Simulation summary

## Nb6 V1 (space group C2/m, no. 12)
r²SCAN results
avg. NN distance at the V site (8 neighbors): 2.779 Å